DFT results

Compound; Case; Functional; Remark; Quadrupole coupling C_Q of ¹⁷O [MHz]
low-density a-InGaZnO₄ (ρ = 5.24 g/cm³); "O atom (bonded to 2 In and 1 Ga; 2.52 Å from the defect) at an O vacancy (charge 0; the missing O was bonded to 1 In and 2 Zn; nearest metals In at 1.7 Å, Zn at 1.7 Å, Zn at 2.9 Å, Ga at 3.1 Å and Ga at 3.3 Å)"; LAK on r2SCAN geometries; "such values missed their lab check; a learned potential made the glass"; 4.22